| crystal | space group | case | method | remark | result | measured |
|---|---|---|---|---|---|---|
| orthorhombic Sn2Cd2SeTe3 | Pmm2, no. 25 | +2.4% uniaxial strain along [001], other dimensions held | rev-vdW-DF2 | - | D(E) averaged from about 0.2 eV below to about 0.2 eV above EF 0.221 states/eV per atom; energy relative to the unstrained structure 3.430 meV/atom; uniaxial stress σ (positive in tension) 1.586 GPa | - |
| Mo9PtRuCu | P4mm | - | DFT (PBEsol) | - | average volume per atom 15 Å^3/atom | - |
| tetragonal Ge2Si | I-4m2, no. 119 | +2% biaxial strain in the (110) plane, other dimensions held | DFT (r2SCAN) | without LO-TO splitting | ω_max(Γ) 391 cm-1 | - |
| monoclinic ZrHf5N6 (zirconium hafnium nitride) | C2/m, no. 12 | - | SevenNet-0 (machine-learned potential) | - | average volume per atom 12 Å^3/atom | - |
| monoclinic SnZn6SeTe6 | Cm, no. 8 | - | DFT (PBE) | doubtful | electron effective mass 0.36 m_e | - |
| α-aluminium oxide | - | - | MACE-MPA-0 (machine-learned potential) | - | E_f -3.2 eV per atom | formation enthalpy = -400 kcal/mol (alpha, 298 K) |
| tetragonal SnGeC14 | P-42m, no. 111 | - | r2SCAN+rVV10+SOC | - | theoretical band gap 1.9 eV | - |
| Hf6NiSb2 | P-62m | - | DFT (PBEsol) | - | D(E) averaged from about 0.2 eV below to about 0.2 eV above EF 0.586 states/eV per atom | - |